Q: What does DFT (r2SCAN) give for a (100)-oriented slab of AlCuCa (about 14 Å thick (on the ordered crystal's own axes), with Pt for the outermost Cu) (remark: doubtful)?
A: The density of states N(E) averaged over approximately E$_F$ ± 0.2 eV is 0.513 states/eV per atom.

Q: What does DFT (r2SCAN) give for Ag$_6$Pt$_3$NiY$_6$ (P$\bar{6}$, hexagonal)?
A: The V/N is 21.5 Å³ per atom.